Relaxed structures from a DFT study of interstitial B at the Si core of the Lomer edge dislocation in SiC (F-43m)

They can include metastable forms and reference structures, such as a clean host or a free molecule. Learned potentials proposed many of the starting structures, and made any amorphous part.

The defect in the dipole's cell (BC280Si280, charge +3), relaxed in r2SCAN:
561
Lattice="15.3561 -15.482 -1.5404 15.3562 15.482 1.5401 0 0 12.3218" pbc="T T T"
Si 15.292 -13.825 0.001
C 13.907 -12.651 0
C 16.955 -12.727 -0.001
Si 15.74 -9.395 0.002
Si 18.82 -9.439 0.003
Si 12.732 -9.317 0.001
Si 9.727 -9.205 0.001
C 20.436 -8.363 -0.002
C 14.274 -8.262 0.001
C 17.313 -8.306 0.001
C 8.187 -8.189 0.001
C 11.268 -8.202 0.001
Si 6.649 -5.16 0.001
Si 9.724 -5.16 0.001
Si 12.737 -5.074 0.002
Si 15.742 -4.997 0.004
Si 18.828 -4.949 0.004
Si 21.969 -4.874 0.003
Si 25.117 -4.875 0.003
C 8.186 -4.165 0
C 5.175 -4.055 0
C 11.197 -4.054 0.002
C 14.175 -3.916 0.006
C 17.224 -3.867 0.003
C 20.345 -3.794 0.002
C 26.74 -3.794 0.002
C 23.543 -3.694 0.002
Si 7.027 -1.047 -0.002
Si 9.341 -1.029 -0.002
Si 4.097 -0.735 0.013
Si 12.241 -0.7 0.006
Si 1.078 -0.605 0.004
Si 15.282 -0.596 0.002
Si 18.374 -0.521 0.001
Si 28.707 -0.523 0.001
Si 21.558 -0.364 0.001
Si 25.527 -0.364 0
C 15.054 -14.91 1.54
Si 14.063 -11.563 1.541
Si 17.108 -11.632 1.541
C 18.754 -10.562 1.54
C 15.658 -10.489 1.54
C 12.673 -10.371 1.541
Si 8.187 -7.181 1.541
Si 11.269 -7.185 1.541
Si 14.285 -7.196 1.541
Si 17.326 -7.194 1.541
Si 20.438 -7.203 1.54
Si 23.543 -7.203 1.541
C 6.641 -6.168 1.541
C 9.732 -6.169 1.541
C 12.776 -6.116 1.541
C 15.792 -6.087 1.541
C 18.872 -6.082 1.54
C 21.99 -6.041 1.541
Si 8.187 -3.167 1.54
Si 5.245 -3.023 1.543
Si 11.126 -3.016 1.54
Si 14.057 -2.833 1.543
Si 17.111 -2.765 1.542
Si 20.265 -2.666 1.541
Si 26.82 -2.667 1.541
Si 23.543 -2.534 1.541
C 6.764 -2.04 1.54
C 9.605 -2.034 1.536
C 12.456 -1.765 1.544
C 15.477 -1.678 1.542
C 18.569 -1.616 1.541
C 28.515 -1.617 1.541
C 21.777 -1.481 1.541
C 25.308 -1.482 1.54
Si 6.2 1.437 1.54
Si 10.173 1.433 1.538
Si 3.016 1.589 1.544
Si 13.355 1.591 1.541
Si 16.437 1.658 1.541
Si 19.449 1.757 1.541
Si 27.637 1.757 1.54
Si 22.256 2.088 1.54
Si 24.83 2.087 1.54
C 8.192 2.399 1.502
C 4.764 2.654 1.537
C 11.611 2.656 1.538
C 14.776 2.756 1.54
C 17.824 2.83 1.54
C 20.704 3.051 1.54
C 26.383 3.051 1.54
C 23.543 3.325 1.54
Si 6.627 5.948 1.546
Si 9.76 5.955 1.545
Si 12.914 6.044 1.543
Si 15.992 6.087 1.542
Si 18.999 6.165 1.541
Si 22.004 6.277 1.541
C 8.19 7.104 1.538
C 11.301 7.124 1.539
C 14.42 7.177 1.542
C 17.458 7.221 1.541
C 20.463 7.28 1.541
Si 18.992 10.407 1.541
Si 12.901 10.531 1.543
Si 15.987 10.484 1.543
C 14.504 11.614 1.542
C 17.553 11.565 1.544
C 3.908 -1.777 1.552
Si 15.294 -13.825 3.08
C 13.907 -12.652 3.081
C 16.955 -12.726 3.081
Si 15.738 -9.395 3.08
Si 18.816 -9.438 3.078
Si 12.731 -9.317 3.08
Si 9.726 -9.205 3.08
C 20.43 -8.358 3.083
C 14.272 -8.262 3.08
C 17.31 -8.305 3.08
C 8.187 -8.189 3.08
C 11.267 -8.202 3.08
Si 6.65 -5.158 3.081
Si 9.724 -5.158 3.08
Si 12.736 -5.074 3.079
Si 15.741 -4.996 3.079
Si 18.828 -4.95 3.079
Si 21.968 -4.874 3.078
Si 25.118 -4.874 3.078
C 8.187 -4.163 3.081
C 5.177 -4.054 3.083
C 11.197 -4.054 3.078
C 14.173 -3.915 3.078
C 17.224 -3.867 3.079
C 20.345 -3.794 3.08
C 26.742 -3.794 3.079
C 23.543 -3.694 3.079
Si 7.037 -1.034 3.081
Si 9.338 -1.034 3.081
Si 4.156 -0.686 3.082
Si 12.218 -0.686 3.079
Si 1.102 -0.593 3.081
Si 15.272 -0.593 3.08
Si 18.37 -0.52 3.081
Si 28.716 -0.52 3.08
Si 21.558 -0.364 3.081
Si 25.529 -0.364 3.08
C 5.891 0.382 3.078
C 10.483 0.381 3.083
C 2.785 0.509 3.08
C 13.589 0.51 3.081
C 16.676 0.572 3.081
C 19.769 0.672 3.081
C 27.318 0.672 3.08
C 22.726 1.07 3.081
C 24.36 1.07 3.081
Si 8.187 3.587 3.081
Si 4.891 3.763 3.083
Si 11.484 3.763 3.079
Si 14.622 3.85 3.08
Si 17.667 3.919 3.08
Si 20.613 4.102 3.081
Si 26.474 4.102 3.081
Si 23.543 4.289 3.081
C 6.595 4.774 3.082
C 9.779 4.774 3.079
C 12.976 4.919 3.081
C 16.072 4.993 3.081
C 19.058 5.111 3.081
C 22.014 5.274 3.081
C 25.072 5.274 3.081
Si 11.292 8.278 3.081
Si 14.405 8.288 3.082
Si 17.445 8.287 3.081
Si 20.461 8.298 3.081
C 9.74 9.441 3.081
C 12.858 9.4 3.082
C 15.939 9.395 3.082
C 18.954 9.367 3.081
Si 17.665 12.642 3.086
Si 14.616 12.715 3.082
C 16.248 13.8 3.083
C 15.047 -14.911 4.621
Si 14.058 -11.563 4.62
Si 17.097 -11.631 4.619
C 18.742 -10.554 4.621
C 15.652 -10.486 4.621
C 12.67 -10.37 4.621
Si 8.188 -7.181 4.62
Si 11.269 -7.184 4.62
Si 14.284 -7.195 4.62
Si 17.323 -7.192 4.618
Si 20.43 -7.191 4.615
Si 23.542 -7.188 4.612
C 6.642 -6.169 4.62
C 9.733 -6.168 4.62
C 12.776 -6.115 4.62
C 15.79 -6.086 4.619
C 18.868 -6.076 4.619
C 21.987 -6.034 4.618
Si 8.188 -3.167 4.621
Si 5.249 -3.016 4.621
Si 11.129 -3.023 4.618
Si 14.065 -2.841 4.616
Si 17.115 -2.768 4.619
Si 20.267 -2.667 4.62
Si 26.821 -2.667 4.619
Si 23.544 -2.534 4.619
C 6.769 -2.034 4.625
C 9.61 -2.04 4.622
C 3.918 -1.765 4.618
C 12.466 -1.777 4.61
C 15.482 -1.682 4.618
C 18.572 -1.617 4.62
C 28.517 -1.616 4.62
C 21.779 -1.482 4.62
C 25.309 -1.482 4.62
Si 6.201 1.433 4.623
Si 10.174 1.437 4.622
Si 3.019 1.591 4.62
Si 13.358 1.589 4.618
Si 16.438 1.657 4.62
Si 19.45 1.757 4.621
Si 27.638 1.757 4.621
Si 22.257 2.087 4.621
Si 24.83 2.087 4.621
C 4.763 2.656 4.623
C 11.61 2.654 4.624
C 14.775 2.755 4.622
C 17.824 2.83 4.621
C 20.704 3.051 4.621
C 26.383 3.051 4.621
C 23.544 3.325 4.621
Si 9.748 5.948 4.616
Si 6.615 5.955 4.616
Si 12.91 6.042 4.618
Si 15.99 6.087 4.62
Si 18.999 6.165 4.62
Si 22.004 6.277 4.621
C 8.185 7.104 4.623
C 11.294 7.119 4.624
C 14.417 7.175 4.621
C 17.457 7.22 4.621
C 20.463 7.28 4.621
Si 18.994 10.408 4.622
Si 12.904 10.533 4.619
Si 15.99 10.486 4.621
C 14.507 11.616 4.62
C 17.558 11.568 4.623
C 8.183 2.399 4.659
Si 12.277 -0.735 6.148
C 10.542 0.34 6.144
Si 11.492 3.767 6.147
Si 15.275 -13.827 6.16
C 13.896 -12.651 6.161
C 16.925 -12.723 6.162
Si 15.735 -9.392 6.16
Si 18.81 -9.43 6.157
Si 12.73 -9.316 6.161
Si 9.726 -9.205 6.161
C 14.271 -8.26 6.161
C 17.307 -8.301 6.161
C 20.419 -8.339 6.159
C 8.187 -8.188 6.161
C 11.267 -8.201 6.161
Si 6.65 -5.16 6.16
Si 9.725 -5.16 6.161
Si 12.739 -5.075 6.161
Si 15.743 -4.998 6.159
Si 18.828 -4.948 6.16
Si 21.969 -4.872 6.159
Si 25.118 -4.872 6.158
C 8.188 -4.165 6.162
C 5.178 -4.054 6.16
C 11.199 -4.055 6.161
C 14.177 -3.917 6.157
C 17.226 -3.867 6.16
C 20.346 -3.793 6.16
C 26.742 -3.793 6.159
C 23.544 -3.693 6.16
Si 7.034 -1.029 6.163
Si 9.347 -1.048 6.163
Si 4.134 -0.7 6.155
Si 1.092 -0.597 6.159
Si 15.297 -0.606 6.158
Si 18.38 -0.523 6.161
Si 28.712 -0.521 6.16
Si 21.56 -0.365 6.161
Si 25.529 -0.364 6.161
C 5.863 0.372 6.163
C 2.771 0.506 6.161
C 13.616 0.495 6.157
C 16.689 0.569 6.161
C 19.775 0.671 6.161
C 27.315 0.671 6.161
C 22.728 1.07 6.161
C 24.36 1.07 6.161
Si 8.151 3.615 6.154
Si 4.864 3.767 6.155
Si 14.628 3.852 6.156
Si 17.671 3.919 6.16
Si 20.614 4.102 6.161
Si 26.472 4.102 6.161
Si 23.543 4.289 6.161
C 6.579 4.782 6.181
C 9.771 4.765 6.189
C 12.977 4.923 6.162
C 16.075 4.995 6.161
C 19.059 5.112 6.161
C 22.015 5.274 6.161
C 25.071 5.274 6.161
Si 11.3 8.293 6.151
Si 14.407 8.29 6.158
Si 17.446 8.286 6.16
Si 20.461 8.297 6.16
C 9.742 9.448 6.157
C 12.863 9.407 6.157
C 15.94 9.396 6.159
C 18.955 9.366 6.16
Si 17.673 12.649 6.159
Si 14.619 12.717 6.159
C 16.253 13.804 6.16
C 15.032 -14.915 7.701
Si 14.055 -11.563 7.701
Si 17.09 -11.629 7.698
C 15.649 -10.483 7.702
C 18.741 -10.546 7.704
C 12.669 -10.368 7.701
Si 8.187 -7.181 7.701
Si 11.27 -7.185 7.701
Si 14.285 -7.195 7.702
Si 17.323 -7.191 7.702
Si 20.43 -7.185 7.704
Si 23.543 -7.182 7.701
C 6.642 -6.169 7.701
C 9.733 -6.169 7.701
C 12.777 -6.115 7.702
C 15.79 -6.085 7.702
C 18.868 -6.074 7.702
C 21.988 -6.032 7.702
Si 8.188 -3.174 7.702
Si 5.244 -3.023 7.699
Si 11.134 -3.027 7.703
Si 14.076 -2.85 7.7
Si 17.121 -2.771 7.701
Si 20.27 -2.668 7.701
Si 26.819 -2.668 7.7
Si 23.544 -2.534 7.701
C 6.77 -2.037 7.702
C 9.61 -2.04 7.707
C 3.898 -1.787 7.687
C 12.48 -1.787 7.699
C 15.49 -1.686 7.701
C 18.577 -1.619 7.701
C 28.511 -1.618 7.7
C 21.781 -1.483 7.701
C 25.307 -1.483 7.701
Si 10.592 1.25 7.708
Si 6.012 1.41 7.702
Si 2.965 1.584 7.699
Si 13.454 1.553 7.703
Si 16.464 1.65 7.702
Si 19.458 1.756 7.701
Si 27.631 1.757 7.701
Si 22.258 2.087 7.701
Si 24.829 2.087 7.701
C 4.68 2.669 7.705
C 11.677 2.677 7.705
C 14.808 2.762 7.702
C 17.836 2.832 7.701
C 20.708 3.052 7.701
C 26.38 3.052 7.701
C 23.544 3.325 7.701
Si 6.602 6.007 7.684
Si 9.774 6.013 7.673
Si 12.917 6.052 7.695
Si 15.994 6.089 7.7
Si 19 6.166 7.701
Si 22.004 6.277 7.701
C 8.186 7.128 7.696
C 11.312 7.148 7.691
C 14.423 7.18 7.699
C 17.459 7.221 7.7
C 20.464 7.28 7.701
Si 18.994 10.408 7.7
Si 12.904 10.534 7.698
Si 15.989 10.485 7.698
C 14.507 11.615 7.699
C 17.556 11.566 7.695
C 7.868 2.417 7.876
Si 15.266 -13.832 9.241
C 16.923 -12.72 9.241
C 13.895 -12.649 9.241
Si 15.737 -9.392 9.243
Si 18.813 -9.429 9.248
Si 12.731 -9.316 9.242
Si 9.727 -9.205 9.242
C 14.272 -8.26 9.242
C 17.308 -8.301 9.244
C 8.187 -8.188 9.242
C 11.267 -8.201 9.242
Si 6.649 -5.162 9.241
Si 9.726 -5.162 9.242
Si 12.74 -5.076 9.243
Si 15.744 -4.998 9.244
Si 18.829 -4.948 9.244
Si 21.969 -4.872 9.244
Si 25.118 -4.872 9.243
C 8.187 -4.168 9.242
C 5.175 -4.056 9.239
C 11.199 -4.056 9.244
C 14.178 -3.917 9.244
C 17.226 -3.868 9.243
C 20.346 -3.793 9.243
C 26.741 -3.794 9.242
C 23.544 -3.693 9.242
Si 7.011 -1.043 9.24
Si 9.363 -1.043 9.244
Si 4.069 -0.749 9.228
Si 1.066 -0.609 9.239
Si 15.308 -0.608 9.245
Si 18.384 -0.524 9.242
Si 28.703 -0.524 9.241
Si 21.561 -0.365 9.242
Si 25.526 -0.365 9.241
C 5.766 0.31 9.217
C 2.737 0.489 9.236
C 13.637 0.489 9.247
C 16.699 0.567 9.242
C 19.779 0.67 9.242
C 27.308 0.67 9.241
C 22.728 1.07 9.242
C 24.359 1.07 9.241
B 8.188 1.968 9.241
Si 4.849 3.776 9.233
Si 11.525 3.776 9.25
Si 14.641 3.853 9.245
Si 17.676 3.919 9.242
Si 8.187 3.963 9.242
Si 20.616 4.103 9.242
Si 26.471 4.103 9.241
Si 23.544 4.29 9.241
C 9.82 4.869 9.218
C 12.99 4.935 9.239
C 16.081 4.999 9.241
C 19.062 5.113 9.241
C 22.016 5.275 9.241
C 25.071 5.275 9.241
Si 11.301 8.297 9.239
Si 14.408 8.291 9.24
Si 17.446 8.287 9.241
Si 20.461 8.297 9.241
C 12.863 9.408 9.24
C 15.941 9.397 9.239
C 18.954 9.367 9.24
C 9.743 9.45 9.241
Si 17.658 12.635 9.234
Si 14.612 12.712 9.239
C 16.242 13.797 9.238
C 20.418 -8.334 9.252
Si 12.305 -0.749 9.255
C 10.608 0.31 9.266
C 6.554 4.869 9.265
C 8.506 2.417 10.607
C 15.042 -14.913 10.782
Si 14.06 -11.563 10.783
Si 17.102 -11.63 10.786
C 18.753 -10.559 10.781
C 15.656 -10.486 10.782
C 12.672 -10.37 10.782
Si 8.187 -7.181 10.782
Si 11.27 -7.185 10.783
Si 14.286 -7.195 10.783
Si 17.324 -7.191 10.785
Si 20.431 -7.189 10.792
Si 23.545 -7.188 10.79
C 6.641 -6.169 10.782
C 9.733 -6.169 10.783
C 12.777 -6.115 10.784
C 15.791 -6.085 10.784
C 18.868 -6.074 10.787
C 21.989 -6.034 10.786
Si 8.187 -3.174 10.781
Si 5.24 -3.027 10.78
Si 11.13 -3.023 10.785
Si 14.072 -2.847 10.789
Si 17.119 -2.769 10.785
Si 20.269 -2.668 10.784
Si 26.817 -2.668 10.783
Si 23.543 -2.534 10.783
C 6.765 -2.04 10.777
C 9.604 -2.037 10.782
C 3.895 -1.787 10.784
C 12.476 -1.786 10.796
C 15.488 -1.685 10.786
C 18.575 -1.618 10.783
C 28.51 -1.619 10.782
C 21.78 -1.482 10.783
C 25.307 -1.483 10.782
Si 5.782 1.251 10.776
Si 10.362 1.41 10.781
Si 2.921 1.554 10.781
Si 13.41 1.584 10.784
Si 16.456 1.655 10.783
Si 19.456 1.757 10.782
Si 27.629 1.756 10.782
Si 22.258 2.088 10.782
Si 24.829 2.087 10.782
C 4.698 2.678 10.778
C 11.694 2.669 10.778
C 14.805 2.759 10.781
C 17.835 2.831 10.782
C 20.707 3.052 10.782
C 26.379 3.052 10.782
C 23.543 3.326 10.782
Si 6.6 6.013 10.81
Si 9.773 6.007 10.799
Si 12.92 6.052 10.786
Si 15.995 6.089 10.783
Si 19 6.166 10.782
Si 22.004 6.277 10.782
C 8.188 7.128 10.787
C 11.311 7.143 10.783
C 14.424 7.181 10.782
C 17.46 7.222 10.782
C 20.464 7.281 10.782
Si 18.991 10.406 10.78
Si 12.902 10.533 10.782
Si 15.987 10.484 10.781
C 14.504 11.614 10.781
C 17.553 11.564 10.78
C 5.832 0.34 12.339
C 10.512 0.373 12.321
C 2.758 0.495 12.327
C 13.603 0.506 12.322
C 16.683 0.571 12.322
C 19.772 0.671 12.322
C 27.312 0.671 12.322
C 22.726 1.071 12.322
C 24.359 1.07 12.322
Si 8.224 3.615 12.328
Si 4.883 3.767 12.336
Si 11.511 3.767 12.328
Si 14.633 3.851 12.324
Si 17.672 3.919 12.323
Si 20.615 4.102 12.322
Si 26.472 4.102 12.322
Si 23.544 4.29 12.322
C 6.604 4.765 12.294
C 9.795 4.782 12.302
C 12.988 4.928 12.322
C 16.078 4.996 12.322
C 19.06 5.113 12.322
C 22.015 5.274 12.322
C 25.072 5.274 12.322
Si 11.3 8.291 12.328
Si 14.407 8.29 12.324
Si 17.445 8.287 12.323
Si 20.46 8.297 12.322
C 9.743 9.448 12.325
C 12.862 9.406 12.324
C 15.94 9.397 12.323
C 18.953 9.367 12.322
Si 17.655 12.632 12.324
Si 14.609 12.711 12.323
C 16.24 13.796 12.323
